First-principles data

r2SCAN run on Mn3FeCo4 in P4/mmm finished: energy of the lowest-lying plasmon = 9.21 eV, width of the hyperbolic frequency range = 0.00 eV